Crystal & Symmetry & Theory & Average atomic basin volume of tin from Bader analysis [Å^3] & Average atomic basin volume of phosphorus from Bader analysis [Å^3] & Average atomic basin volume of oxygen from Bader analysis [Å^3] \\
\hline
SnP$_{2}$O$_{6}$ (tin(II) metaphosphate) & Pbca & r2SCAN+rVV10 & 25.9 & 2.9 & 16.8 \\